Calculated properties

According to HSE, orthorhombic Sc4IrAl3 (Pmmm) has a density of electronic states g(E) within roughly 0.4 eV on either side of the Fermi level of 0.264 states/eV per atom.
At the GGA-PBEsol level, tetragonal CaFe2Si2 (I4/mmm) shows a magnetic moment of 0.27 μB per atom.
At the r2SCAN+SOC level, Hg substituting for Cd (site 1 of 8) in Cd4S3Se (R3m) (1 in 24) (remark: doubtful: it includes the strain energy of another functional's geometry) shows an energy of substitution of 1.15 eV.
According to r2SCAN+D3(BJ), a neutral vacancy on the P sublattice (site 2 of 3) in trigonal GaAlPSb (P3m1) (48-site supercell, all Δμ = 0 relative to the elemental phases) (remark: doubtful) has an energy of formation of 2.81 eV.
According to HSE, the (110) surface of Y3ScIr4 (P4/mmm) (9.3 Å film) has a calculated energy band gap of 0.00 eV.
According to r²SCAN, the monoclinic Pt2AuAg8(001) surface (C2/m) (18.3 Å thin film) has an average nearest-neighbor distance of 2.798 Å, a separation of the film's two opposite outermost atomic planes of 17.84 Å and a minimum interatomic distance of 2.715 Å.
According to HSE, the CrB-type MnB(100) surface (5.8 Å thin film) has a magnetic moment of 1.67 μB per atom.
According to HSE06+D3(BJ), a sheet of IrSnS4 (C2/m) (2 layers) has a density of electronic states g(E) within roughly 0.2 eV on either side of the Fermi level of 0.447 states/eV per atom.
At the GGA-PBEsol level, the monoclinic W4MoSi10(100) surface (C2/m) (8.3 Å thin film) shows a γ_surf of 2.71 J/m².
At the DFT-LDA level, trigonal HfTiI6 (P-31m) shows a density of electronic states g(E) within roughly 0.4 eV on either side of the Fermi level of 0.527 states/eV per atom, a spin polarization P close to the Fermi level of 56.24 % and a largest single-site spin moment (m_max) of 0.758 μ_B.
At the optPBE-vdW level, a neutral vacancy on the Ti sublattice in tetragonal HfTiMoNi (P4mm) (calculated in a cell of 32 atoms) shows a density of electronic states g(E) within roughly 0.4 eV on either side of the Fermi level of 0.918 states/eV per atom.
At the PET-OMat-S (machine-learned potential) level, orthorhombic Zr3FeN (Cmcm) shows an enthalpy of formation of -0.86 eV/atom.
According to HSE, orthorhombic Sr3CaSc2Ag8Ge6 (Fmm2) (remark: doubtful: it includes the strain energy of another functional's geometry) has an enthalpy of formation of -0.31 eV/atom.
At the mBEEF level, a neutral Hf interstitial in Ca2HfPt4Ga3 (P-4m2) (30-atom cell, from the pure elements) (remark: doubtful: it includes the strain energy of another functional's geometry) shows an energy of formation of 2.82 eV.
According to MS1, a neutral vacancy on the Ba sublattice (4-fold site) in orthorhombic Ba8Pt5 (Amm2) (Pt-rich limit, 26-atom supercell) (remark: doubtful: it includes the strain energy of another functional's geometry) has an energy of formation of 0.47 eV.
At the DFT-LDA level, the monoclinic Rh4Co(001) surface (C2/m) (11.2 Å thin film) (remark: doubtful: it includes the strain energy of another functional's geometry) shows a γ_surf of 3.06 J/m².